First-principles data

BaTiAs2 (P63/mmc) by GGA-PBEsol => density of states within about 0.2 eV of the Fermi level 0.287 states/eV per atom